DFT results

formula & symmetry & case & theory & remark & result \\
\hline
BaPd4SnP2 & P4/mmm, #123 & point defect P(Sn)[0], 32-atom cell, μi = μi(pure element) & GGA-PBEsol & - & formation energy E_f 0.4 eV \\
CsBeBr3 & R3m, #160 & point defect V(Br)[0], 35-atom simulation cell & GGA-PBEsol & - & cell spin magnetic moment 1 μB; maximum spin magnetic moment on a single atom 0.163 μB \\
La6RuIr2Rh & R3 & - & r²SCAN & - & unit-cell parameter a 7.224 angstrom; cell parameter along the c axis 19.56 angstrom \\
Ga2Se2Te & I41md, #109 & point defect Ag(Ga), 1 out of 12 & GGA-PBEsol & - & substitutional energy 2.3 eV \\
Ti3Ni4 & R-3, #148 & point defect Sc(Ni) (14-fold site), 1 out of 16 & HSE & - & density of states within about 0.4 eV of the Fermi energy 0.572 states/eV per atom \\
Cr2NbMoN4(11-20) surface & P3m1, #156 & 4.2-Å-thick slab & GGA-PBEsol & - & ⟨dNN⟩ 1.961 angstrom; film thickness t from the outermost nuclear positions 2.768 angstrom; minimum distance between any two atoms 1.830 angstrom \\
Rb2LiCdF6 & Fm-3m, #225 & point defect F(i)[0], 40-atom cell, μi = μi(pure element) & HSE & doubtful: it includes the strain energy of another functional's geometry & formation energy E_f 0.5 eV \\
Co2PdNi & P-6m2, #187 & - & PET-OMat-S (machine-learned potential) & - & lowest optical phonon frequency at Γ (imaginary shown as negative) 50.08 cm⁻¹ \\
La3Cu(100) surface & Pnma, #62 & 10.5-Å-thick slab & r²SCAN & - & electron work function 2.9 eV \\
La2Pd5Zn2 & P4/mmm, #123 & point defect V(Zn)[0], 36-atom cell, μi = μi(pure element) & SevenNet-l3i5 (machine-learned potential) & - & formation energy E_f 1.1 eV \\
Ta2Nb(100) surface & I4/mmm, #139 & 9.8-Å-thick slab & HISS+SOC & - & density of states within about 0.2 eV of the Fermi energy 0.684 states/eV per atom \\
CrOCl & Pmmn, #59 & two-dimensional (2D) nanosheet, 1 layer thick & rev-vdW-DF2 & - & cleaving energy 0.2 J/m2 \\